{"formula": "Bi23AuTe24Se24", "sg": "No. 8", "xc": "r2SCAN+rVV10", "calculated density [g/cm³]": 7.19, "E_compound − E_competing phases [meV atom⁻¹]": 58, "cohesive energy [eV per atom]": 2.86, "DOS at the Fermi level [per eV per atom]": 0.01}
{"formula": "AlSiCN", "sg": "No. 26", "xc": "r²SCAN", "calculated density [g/cm³]": 3.23, "E_compound − E_competing phases [meV atom⁻¹]": 200, "cohesive energy [eV per atom]": 5.93}
{"formula": "Bi2MgO4", "sg": "C2/m", "xc": "r²SCAN", "calculated density [g/cm³]": 7.99, "E_compound − E_competing phases [meV atom⁻¹]": 49, "cohesive energy [eV per atom]": 4.24}
{"formula": "Sc4TiN5", "sg": "No. 139", "xc": "r2SCAN+rVV10", "calculated density [g/cm³]": 4.54, "E_compound − E_competing phases [meV atom⁻¹]": 15, "cohesive energy [eV per atom]": 6.78, "DOS at the Fermi level [per eV per atom]": 0.15}
{"formula": "Cu2HgSiTe3Se", "sg": "No. 8", "xc": "r²SCAN", "calculated density [g/cm³]": 6.38, "E_compound − E_competing phases [meV atom⁻¹]": 26, "cohesive energy [eV per atom]": 2.97}
{"formula": "ScCoGe2", "sg": "No. 55", "xc": "r²SCAN", "calculated density [g/cm³]": 6.79, "E_compound − E_competing phases [meV atom⁻¹]": 6, "cohesive energy [eV per atom]": 4.65, "DOS at the Fermi level [per eV per atom]": 0.37}
{"formula": "Sr3Si4", "sg": "No. 71", "xc": "r²SCAN", "calculated density [g/cm³]": 3.49, "E_compound − E_competing phases [meV atom⁻¹]": 14, "cohesive energy [eV per atom]": 3.92, "DOS at the Fermi level [per eV per atom]": 0.52}
{"formula": "Ba2S3", "sg": "No. 109", "xc": "r2SCAN+rVV10", "calculated density [g/cm³]": 4.33, "E_compound − E_competing phases [meV atom⁻¹]": 40, "cohesive energy [eV per atom]": 4.68, "experiment": "density 4.13 g/cm³ (single crystal, X-ray density, X-ray diffraction)"}